{"compound": "hydroxylated (-111) surface of monoclinic ZrO2 with 4.5 bridging OH groups per nm²", "system": "surface O atom (bonded to 2 Zr, and to Hf of the adsorbate; 0.4 Å below the adsorbate-free surface's top heavy atom) beside the adsorbed product of the step O-H* + O-Hf(NMe2)3* → (O)2Hf(NMe2)2* + HNMe2 (earlier: Hf(NMe2)4 binds at O-H and loses NMe2 as HNMe2), coverage 0.75 per nm²", "method": "r2SCAN+rVV10", "remark": "the product may have lower forms", "shortest O-Zr bond distance [Å]": 2.05, "length of the longest oxygen–zirconium bond [Å]": 2.18, "interatomic distance of the O-Hf bond (substrate to adsorbate) [Å]": 2.03}